Computed values

Ga2Al4P3As3 [Pm], neutral Ga-on-Al antisite (site 1 of 4), 24-atom cell by DFT (LDA) -> theoretical largest energy gap near the Fermi level 1.189 eV, theoretical E$_{gap}$ (HOMO-LUMO) 1.189 eV
Sc3GaO, (110) film, about 13 Å thick (on the ordered crystal's own axes) by hybrid DFT (HSE06) -> DOS near E$_F$ (about ±0.2 eV) 0.488 states/eV per atom
Sc2ZrIr9 [P4/mmm], neutral Sc vacancy, 24-atom cell by DFT-PBEsol -> DOS near E$_F$ (about ±0.4 eV) 0.878 states/eV per atom
orthorhombic As1 Ni2 O8 P1 [#44] by DFT (r2SCAN) (remark: doubtful: the cell and its end members may not have kept one structure) -> enthalpy of mixing ΔH$_{mix}$ from the I41md end members NiAsO$_4$ and NiPO$_4$ 5.470 meV/atom